First-principles data

Formula; Symmetry; Case; Method; Remark; Result
ordered Sn0.5Ge0.5; #2; Al on the Sn site (AlSn) (site 2 of 3), 1/12 substitution; PBEsol; -; density of states within about 0.4 eV of the Fermi level 0.187 states/eV per atom
anti-ReO3-type Na3N; -; C on the N site (CN), 1/8 substitution; WC; doubtful: it includes the strain energy of another functional's geometry; substitution energy 3.69 eV
ordered YNiAl1.5Ga0.5; #8; -; PBEsol; -; "density of states within about 0.4 eV of the Fermi level 0.459 states/eV per atom; shear modulus (Hill average) 58.36 GPa; Young's modulus (Hill average) 146.2 GPa; highest zone-centre vibration of the computed cell 365.5 cm⁻¹; energy of mixing from YNiGa2 and YNiAl2 in the Cmcm structure -1.012 meV/atom; Poisson's ratio (Hill average) 0.253"
Y4ScAu5; #123; (1 1 0) slab, 4.9 Å thick film; HSE06; -; work function 3.42 eV
LaNi2SbN; Cmcm; -; BLYP; -; volume 17.8 Å³/atom
Fe2Sn3Pb; #42; -; PBEsol+DMFT; -; "largest lasting moment of a d shell in the paramagnet 1.724 μB; largest instantaneous moment of a d shell 2.290 μB; mass enhancement of the quasiparticles 4.667"
Ge2Si9C; Cm; -; HSE06; -; "theoretical widest gap near the Fermi level 0.958 eV; theoretical gap between filled and empty levels 0.958 eV"
Fr2NbBr6; #225; (1 1 1) slab, 12.4 Å thick film; PBEsol; -; work function 3.95 eV
Ba3Pd2Ge4; C2/m; -; PBEsol; -; elastic Debye temperature 224.7 K
Co5Te6; -; (10-11)-oriented slab, thickness ≈ 11 Å, Se substituted for the outermost Te; HSE06; -; theoretical band gap 0.00 eV
Fe2Co3Pt5; P4/mmm; (110) surface, 7.6 Å film; PBEsol; -; work function 5.16 eV
Sc3RuCoGa4; P3; Al substituting for Ga (4-fold site), 1 in 12; r2SCAN+rVV10; -; substitution energy 0.07 eV
SrCu4Ga4; #87; (1 0 0) slab, 8.3 Å thick film; BLYP; doubtful: it includes the strain energy of another functional's geometry; surface energy 0.56 J/m2
Ru2Ir2CuAl3; #166; -; r²SCAN; -; volume 13.2 Å³/atom
Ba2Pt3Zn6; #157; -; r2SCAN+D3(BJ); -; density of states within about 0.4 eV of the Fermi level 0.367 states/eV per atom
WIr2Co; #38; neutral antisite W on the Ir sublattice (WIr) (site 3 of 3), supercell size: 32 atoms, reference: pure elements; PBEsol; -; defect formation energy 0.88 eV
ordered ZrS1.75Se0.25; -; Cl on the S site (ClS) (site 3 of 3) in a sheet, 1/21 substitution; LDA; doubtful; work function 5.42 eV
Rb3NbSe2Te2; #42; -; LDA; -; energy of formation -0.92 eV/atom
Nb16CuRh15; #139; -; HSE06; -; density of states within about 0.4 eV of the Fermi level 0.700 states/eV per atom
V3S4; #176; Br on the S site (Br_{S}) (4-fold site), with 12.5% bromine; optB88-vdW; -; density of states within about 0.4 eV of the Fermi level 0.508 states/eV per atom
La2CoRhO6; R-3; (11-20) surface, 8.4 Å film; PBEsol; -; net moment 0.27 μB/atom
AgAuS2; #12; (0 1 0) slab, 3.6 Å thick film; r2SCAN+SOC; -; work function 5.97 eV
ScNiNO; #47; neutral H interstitial (H_{i}), supercell of 32 atoms; PBEsol; -; "density of states within about 0.4 eV of the Fermi level 0.336 states/eV per atom; net spin moment of the cell 0.072 μB; largest spin moment on one atom 1.123 μB"
Sr2LaF8; Immm; (001) surface, 18.2 Å film; r2SCAN+SOC; -; density of states within about 0.2 eV of the Fermi level 0.662 states/eV per atom